First-principles data

Calculations on SnPtS4 in No. 12 with rev-vdW-DF2 yield a mean interlayer spacing ⟨d⟩ of 5.549 angstrom.

Calculations on a two-dimensional (2D) nanosheet of SnPtS2Se2 in No. 6 (2-layer slab) with GLLB-SC yield a harmonic mean of the directional hole effective masses of 0.527 m0.

Calculations on Li3Al2GaO6 (10-10) in No. 157 (film thickness 13.9 Å) with HSE06@PBE yield a calculated VBM–CBM gap of 3.47 eV.

With MACE-MPA-0 (machine-learned potential), we obtain for ordered Mg0.75Zn0.25SiO3 in No. 5 a formation energy per atom of -2.83 eV per atom.

Experimentally, In0.5Ga0.5As (alloy, F-43m) has a band gap of 0.72 eV (polycrystal, 300 K, direct, n = 5e16 to 2.5e18 cm-3, photoconductivity). Calculations on CuPt-type In0.5Ga0.5As with RPBE (remark: doubtful: the gap is so narrow that the bands may be crossed or inverted) yield a calculated minimum direct band gap of 0.015 eV.

With DFT-r2SCAN, we obtain for CoNiGeSi (100) in No. 4 (film thickness 4.5 Å) an electron work function of 4.66 eV.

With SevenNet-l3i5+D3(BJ) (machine-learned potential), we obtain for ordered BiSbSe0.5Te2.5 in No. 8 (remark: without LO-TO splitting) a top zone-centre optical mode of 161 cm⁻¹.

When undoped In2S3 (β, I41/amd) is measured, the band gap is 2.1 eV (indirect). With HSE06@PBE, we obtain for In-site Mg (MgIn) (4-fold site) in indium sulphide in No. 9 (25% Mg doping) (remark: doubtful) a calculated largest gap near E_F of 1.288 eV.

With PBE+D3, we obtain for a neutral vacant Sb site (VSb) in zinc-blende indium monoantimonide in No. 216 (32-atom host supercell) (remark: doubtful) a total spin moment per cell of 0.173 μB and a highest spin magnetic moment among all atomic sites of 0.029 μB.

Calculations on MoAlB MAB phase in Cmcm with MS2 yield a N(E) within ~0.2 eV of E_F of 0.224 states/eV per atom.

With DFT-PBE, we obtain for anti-ThCr2Si2-type Ce2BiO2 in I4/mmm a net spin moment of 0.25 μ_B/atom.

Calculations on Mo-site Al (AlMo) in ordered W0.5Mo0.5Se2 in No. 187 (1/4 substitution) with PET-OMat-S+D3(BJ) (machine-learned potential) yield a substitutional energy of 2.35 eV.

Experiment gives BaF2 (Fm-3m) a formation enthalpy of -1207.1 kJ/mol (298 K). With DFT-PBEsol, we obtain for PbCl2-type barium difluoride a formation energy per atom of -3.88 eV per atom.

Calculations on Zr3CN2 in P-3m1 with DFT (LDA) yield a N(E) within ~0.4 eV of E_F of 0.284 states/eV per atom.

Calculations on SrRu2As2 in No. 139 with DFT-PBEsol yield a formation energy per atom of -0.66 eV per atom.

With DFT-PBE, we obtain for a neutral Se interstitial (Se_i) in antifluorite dilithium selenide in No. 225 (supercell of 48 atoms, under selenium-rich conditions) an E_f of 1.75 eV.